Simulation summary

With HSE06-D3(BJ)//r2SCAN+rVV10 with a CCSD(T) cluster correction, we obtain for the etch step (*O)4Si + HF(g) + NH3(g) → (*O)3SiF + *OH + NH3(g) (HF breaking the Si-O back bond, with NH3 as the proton's relay) on bare α-quartz SiO2(0001), closed by siloxane bridges (A_cell = 1.44 nm²) (remark: not checked against measurements) a co-adsorption energy of both molecules before reaction (negative if bound) of -0.83 eV.
With HSE06-D3(BJ)//r2SCAN+rVV10 with a CCSD(T) cluster correction, we obtain for the etch step (*Si)GeH2F + HF(g) + H2O(g) → *SiH + GeH2F2(g) + H2O(g) (HF breaking the last Ge-Si back bond, with H2O as the proton's relay) on Si(111), with one H on each top Si atom (1.15 nm² cell) (remark: not checked against measurements) a co-adsorption energy of both molecules before reaction (negative if bound) of -0.82 eV, a reaction energy (from the separated reactants to the separated products) of -0.13 eV, a reaction energy (from the separated reactants to the adsorbed products, before desorption) of -0.56 eV and a desorption energy of both gaseous products of 0.43 eV.
Calculations on the etch step (*N)2(*NH)SiF + HF(g) + NH3(g) → (*N)2SiF2···*NH2 + NH3(g) (HF adding across the Si-N back bond (to *NH), with NH3 as the proton's relay) on F/NH-terminated β-Si3N4(0001) (6.0 F/nm², 6.0 NH/nm²) (A_cell = 1.50 nm²) with HSE06-D3(BJ)//r2SCAN+rVV10 with a CCSD(T) cluster correction (remark: not checked against measurements) yield a co-adsorption energy of both molecules before reaction (negative if bound) of -1.01 eV, a reaction energy (from the separated reactants to the separated products) of 0.34 eV, a reaction energy (from the separated reactants to the adsorbed products, before desorption) of -0.12 eV and a desorption energy of the gaseous product of 0.46 eV.
Calculations on the etch step (*Ge)GeF3 + HF(g) + HF(g) → *GeH + GeF4(g) + HF(g) (HF breaking the last Ge-Ge back bond, with a second HF as the proton's relay; once the site has reacted with 2 HF) on (100) germanium with a 2×1 dimer reconstruction and every dimer atom singly H-terminated (A_cell = 1.28 nm²) with RPBE//r2SCAN+rVV10 (remark: not checked against measurements) yield a co-adsorption energy of both molecules before reaction (negative if bound) of -0.21 eV and a reaction energy (from the separated reactants to the separated products, at the best site found) of -0.04 eV.